Q: What does r2SCAN give for LaMgPtZn<sub>2</sub> intermetallic (space group Imm2)?
A: The distance between the nearest platinum and zinc atoms is 2.59 angstrom, the closest Zn–Zn contact distance is 2.66 angstrom, the distance between the nearest magnesium and platinum atoms is 2.69 angstrom and the distance between the nearest lanthanum and platinum atoms is 3.12 angstrom.

Task: estimate the r2SCAN result for lithium silver bismuth sulfide (LiAgBi<sub>2</sub>S<sub>4</sub>) (space group P2/m).
Answer: distance between the nearest lithium and sulfur atoms 2.76 angstrom, distance between the nearest silver and sulfur atoms 2.77 angstrom and distance between the nearest bismuth and sulfur atoms 2.82 angstrom

Task: estimate the r2SCAN result for La2Ni12P5 (space group P21/m).
Answer: distance between the nearest nickel and phosphorus atoms 2.12 angstrom, distance between the nearest lanthanum and nickel atoms 2.98 angstrom and distance between the nearest lanthanum and phosphorus atoms 3.02 angstrom

Task: estimate the r2SCAN result for Y<sub>3</sub>Pd<sub>3</sub>Ag<sub>2</sub> intermetallic (space group P6<sub>3</sub>/mcm).
Answer: closest Ag–Ag contact distance 2.81 angstrom and distance between the nearest yttrium and palladium atoms 2.83 angstrom

Q: What does r2SCAN give for zirconium tungsten germanide (Zr<sub>2</sub>WGe<sub>2</sub>) (space group P4/mbm)?
A: The closest Ge–Ge contact distance is 2.54 angstrom, the distance between the nearest tungsten and germanium atoms is 2.66 angstrom and the distance between the nearest zirconium and germanium atoms is 2.68 angstrom.

Q: What does r2SCAN give for ZrCo<sub>2</sub>Ni<sub>4</sub> intermetallic (space group I4/mmm)?
A: The closest Co–Co contact distance is 2.31 angstrom, the closest Ni–Ni contact distance is 2.37 angstrom and the distance between the nearest zirconium and nickel atoms is 2.61 angstrom.

Q: What does r²SCAN+rVV10 give for C<sub>14</sub>H<sub>24</sub>Cl<sub>12</sub>MnN<sub>8</sub>Nb<sub>6</sub> (space group Fm-3m)?
A: The distance between the nearest carbon and hydrogen atoms is 1.09 angstrom, the distance between the nearest carbon and nitrogen atoms is 1.16 angstrom, the distance between the nearest manganese and nitrogen atoms is 2.21 angstrom, the distance between the nearest niobium and carbon atoms is 2.25 angstrom and the distance between the nearest niobium and chlorine atoms is 2.48 angstrom.

Task: estimate the r²SCAN+U result for cesium strontium plutonium oxide (Cs<sub>2</sub>SrPu<sub>2</sub>O<sub>7</sub>) (space group Aem2).
Answer: distance between the nearest plutonium and oxygen atoms 1.97 angstrom, distance between the nearest strontium and oxygen atoms 2.64 angstrom and distance between the nearest cesium and oxygen atoms 2.97 angstrom

Task: estimate the r2SCAN result for SrNiIn<sub>5</sub> intermetallic (space group P4/mmm).
Answer: distance between the nearest nickel and indium atoms 2.75 angstrom and distance between the nearest strontium and indium atoms 3.31 angstrom

Task: estimate the r²SCAN+rVV10 result for potassium silver copper telluride (KAg<sub>2</sub>CuTe<sub>2</sub>) (space group C2/m).
Answer: distance between the nearest copper and tellurium atoms 2.56 angstrom, distance between the nearest silver and copper atoms 2.66 angstrom, distance between the nearest silver and tellurium atoms 2.77 angstrom and distance between the nearest potassium and tellurium atoms 3.53 angstrom

Task: estimate the r²SCAN+U+rVV10 result for cesium thallium cobalt chloride (CsTlCo<sub>2</sub>Cl<sub>8</sub>) (space group P-1).
Answer: distance between the nearest cobalt and chlorine atoms 2.18 angstrom, distance between the nearest thallium and chlorine atoms 3.14 angstrom and distance between the nearest cesium and chlorine atoms 3.52 angstrom

Q: What does r2SCAN give for Fr2TlNbO4 (space group I-4)?
A: The distance between the nearest niobium and oxygen atoms is 1.86 angstrom, the distance between the nearest thallium and oxygen atoms is 2.66 angstrom and the distance between the nearest francium and oxygen atoms is 3.01 angstrom.